| formula | symmetry | system | method | remark | result |
|---|---|---|---|---|---|
| C | Fd-3m | Ge on C's site next to O on C's site, charge +1, spin 1/2, about Cs symmetry, nucleus: C with 4 C at 1.53 to 1.54 Å, 3.7 Å from the atom with the most spin, mean of 2 alike | HSE06 | - | A_iso(¹³C) 11.4 MHz; dipolar part of the ¹³C hyperfine interaction, (A∥ − A_iso)/2 1.53 MHz; Voronoi atomic spin population ρ 0.011 electrons; Ns↑ − Ns↓ in the atom's PAW sphere 0.002 electrons; p-projected spin magnetization within the atom's PAW sphere 0.006 electrons |
| 4H-SiC | P63mc | Cl on C's site next to Ti on Si's site, 4H polytype, charge +1, spin 1, on the quasi-cubic site of C and the quasi-cubic site of Si, about Cs symmetry, nucleus: C with 4 Si at 1.87 to 1.89 Å, 5.98 Å from the atom with the most spin | DD-PBE0 on HSE06 geometries | the ground state is unsure | A_iso(¹³C) 14.2 MHz; dipolar part of the ¹³C hyperfine interaction, (A∥ − A_iso)/2 0.68 MHz; Voronoi atomic spin population ρ 0.026 electrons |